DFT results

tetragonal ordered Hf₀.₅Ti₀.₅O₂ in I4₁/a, No. 88 was studied in PBEsol (remark: doubtful: the cell and its end members may not have kept one structure), where its mixing energy relative to HfO₂ and TiO₂ in the P42/nmc structure equals -54.56 meV atom⁻¹.